First-principles data

- Cu (Fm-3m): GFN1-xTB (tight binding) bulk modulus 72 GPa; vs lab value: bulk modulus 140 GPa (cold-drawn)
- Heusler TiFe<sub>2</sub>Ge: GGA-PBEsol bulk modulus 235 GPa
- Co<sub>2</sub>V<sub>2</sub>O<sub>7</sub> (C2/c, #15): PET-OMat-S (machine-learned potential) bulk modulus 79 GPa
- Ba2PtHgN (P4/mmm): MACE-MPA-0 (machine-learned potential) bulk modulus 45 GPa
- Nb<sub>3</sub>MoN<sub>3</sub> (Immm, #71): SevenNet-l3i5 (machine-learned potential) bulk modulus 294 GPa
- CsNbCl3 (P63/mmc): PET-OMat-S (machine-learned potential) bulk modulus 16 GPa
- Cr<sub>4</sub>PtPdNi<sub>2</sub> (Cmmm, #65), P = 10 GPa: r²SCAN bulk modulus 291 GPa
- CoPtFe<sub>5</sub> (R3m, #160): MACE-MPA-0 (machine-learned potential) bulk modulus 155 GPa
- C7H7IO4 (P-1): rVV10 bulk modulus 14 GPa
- Pb<sub>4</sub>CdS<sub>5</sub> (Immm, #71): PET-OMat-S (machine-learned potential) bulk modulus 54 GPa
- BaSnHf<sub>2</sub>O<sub>6</sub> (Fm-3m, #225): SevenNet-l3i5 (machine-learned potential) bulk modulus 160 GPa
- LaAgInGa<sub>2</sub> (Imm2, #44): PET-OMat-S (machine-learned potential) bulk modulus 65 GPa
- La<sub>2</sub>Pd<sub>6</sub>In (P-3m1, #164): HSE bulk modulus 98 GPa
- C<sub>5</sub>Cl<sub>2</sub>BrI<sub>2</sub>N (P2<sub>1</sub>/c, #14): r2SCAN+D3(BJ) bulk modulus 10 GPa
- PdNi<sub>6</sub> (C2/m, #12): PET-OMat-S (machine-learned potential) bulk modulus 197 GPa
- CaZnOTe (P6<sub>3</sub>mc, #186), using the SrZnOTe cell parameters: GGA-PBEsol bulk modulus 31 GPa
- Ti<sub>2</sub>Co<sub>3</sub>Al<sub>2</sub> (R3m, #160): SevenNet-l3i5 (machine-learned potential) bulk modulus 139 GPa
- Cu<sub>2</sub>CdSiTe<sub>4</sub> (Aem2, #39): GGA-PBEsol bulk modulus 53 GPa
- CsBrF<sub>6</sub> (R-3m, #166): PET-MAD-S 1.6 (machine-learned potential) bulk modulus 15 GPa
- Ta<sub>3</sub>Co<sub>7</sub>MoAl (P3m1, #156): PET-OMat-S (machine-learned potential) bulk modulus 222 GPa
- La<sub>3</sub>Pt<sub>2</sub>AuIn<sub>3</sub> (P-62m, #189): r²SCAN bulk modulus 88 GPa
- Ag<sub>3</sub>Sn<sub>5</sub> (Pmmm, #47): PET-MAD-S 1.6 (machine-learned potential) bulk modulus 56 GPa
- RhPd<sub>3</sub>Cu<sub>4</sub> (I4/mmm, #139): r²SCAN bulk modulus 181 GPa
- Zr<sub>6</sub>SiAs<sub>2</sub> (P-62m, #189): PET-OMAD-S (machine-learned potential) bulk modulus 121 GPa
- Hf4Ni3Au (Pm): SevenNet-l3i5 (machine-learned potential) bulk modulus 139 GPa
- RuAl<sub>2</sub> (Pnma, #62): vdW-DF2 bulk modulus 141 GPa
- FeRhAg (P4/nmm, #129): MACE-MPA-0 (machine-learned potential) (remark: not the ground state) bulk modulus 129 GPa
- Fe7Ni (Pmmm): EAM (force field) bulk modulus 192 GPa
- HfMo<sub>3</sub>C<sub>2</sub>N<sub>2</sub> (R-3m, #166): PET-OMat-S (machine-learned potential) bulk modulus 300 GPa
- Ti<sub>4</sub>InN<sub>2</sub>S (P-6m2, #187): PET-OMat-S (machine-learned potential) bulk modulus 144 GPa
- RbLuTe<sub>2</sub> (P6<sub>3</sub>/mmc, #194): MACE-MPA-0 (machine-learned potential) bulk modulus 27 GPa
- Sr<sub>2</sub>Bi<sub>2</sub>O<sub>2</sub>S<sub>3</sub> (C2/m, #12): MACE-MPA-0 (machine-learned potential) bulk modulus 35 GPa